{"compound": "cubic Si(100) on hexagonal SrAgP(10-10)", "method": "r2SCAN+rVV10 with HSE06 band edges", "ΔEv (Si relative to SrAgP) [eV]": -0.49, "ΔEc (Si relative to SrAgP) [eV]": -0.31}
{"compound": "tetragonal Cu2ZnSiTe4(001) on cubic CaS(100)", "method": "r2SCAN+rVV10 with HSE06 band edges", "ΔEv (Cu2ZnSiTe4 relative to CaS) [eV]": 1.70, "ΔEc (Cu2ZnSiTe4 relative to CaS) [eV]": -0.82}
{"compound": "rhombohedral Al2O3(01-12) on rhombohedral AlF3(01-12)", "method": "r2SCAN+rVV10 with HSE06 band edges", "ΔEv (Al2O3 relative to AlF3) [eV]": 2.19, "ΔEc (Al2O3 relative to AlF3) [eV]": -0.36}
{"compound": "rhombohedral CaSnF6(01-12) on tetragonal CuBSe2(103)", "method": "r2SCAN+rVV10 with HSE06 band edges", "ΔEv (CaSnF6 relative to CuBSe2) [eV]": -5.23, "ΔEc (CaSnF6 relative to CuBSe2) [eV]": 0.40}
{"compound": "tetragonal BaS3(001) on cubic RbH(100)", "method": "r2SCAN+rVV10 with HSE06 band edges", "ΔEv (BaS3 relative to RbH) [eV]": -1.76, "ΔEc (BaS3 relative to RbH) [eV]": -3.21}
{"compound": "orthorhombic antiperovskite Ba3GeO(010) on orthorhombic SrSi6N8(010)", "method": "r2SCAN+rVV10 with HSE06 band edges", "ΔEv (Ba3GeO relative to SrSi6N8) [eV]": 2.34, "ΔEc (Ba3GeO relative to SrSi6N8) [eV]": -1.52}
{"compound": "trigonal CuScS2(11-20) on cubic InP(110)", "method": "r2SCAN+rVV10 with HSE06 band edges", "ΔEv (CuScS2 relative to InP) [eV]": 0.28, "ΔEc (CuScS2 relative to InP) [eV]": 0.75}
{"compound": "cuprite Cu2O(110) on half-Heusler LiAlGe(110)", "method": "r2SCAN+rVV10 with HSE06 band edges", "ΔEv (Cu2O relative to LiAlGe) [eV]": -1.02, "ΔEc (Cu2O relative to LiAlGe) [eV]": 0.60}
{"compound": "P-43m Cu3TaS4(110) on F-43m BeTe(110)", "method": "r2SCAN+rVV10 with HSE06 band edges", "ΔEv (Cu3TaS4 relative to BeTe) [eV]": -0.71, "ΔEc (Cu3TaS4 relative to BeTe) [eV]": -0.25}
{"compound": "tetragonal AgInSe2(103) on chalcopyrite CuAlTe2(103), fit 2", "method": "HSE", "remark": "not checked against measurements", "ΔEv (AgInSe2 relative to CuAlTe2) [eV]": -0.58, "ΔEc (AgInSe2 relative to CuAlTe2) [eV]": -1.80}
{"compound": "tetragonal ZnSnP2(110) on cubic Si(110)", "method": "HSE", "remark": "not checked against measurements", "ΔEv (ZnSnP2 relative to Si) [eV]": -0.24, "ΔEc (ZnSnP2 relative to Si) [eV]": 0.35}
{"compound": "F-43m BeTe(100) on I-42d ZnSnP2(100), fit 2", "method": "r2SCAN+rVV10", "remark": "not checked against measurements", "ΔEv (BeTe relative to ZnSnP2) [eV]": -0.26, "ΔEc (BeTe relative to ZnSnP2) [eV]": 0.48}